When a Si-for-O substitution (site 1 of 3) in gamma-Ti₃O₅ (1 of 20 replaced) is calculated with GGA-PBEsol, the density of electronic states g(E) within roughly 0.4 eV on either side of the Fermi level is 0.609 states/eV per atom. We ran r²SCAN+D3(BJ) on the neutral S vacancy (site 4 of 4) in TaSn₃S₈ in P2/m (24-atom supercell) and found that its density of electronic states g(E) within roughly 0.4 eV on either side of the Fermi level is 0.242 states/eV per atom.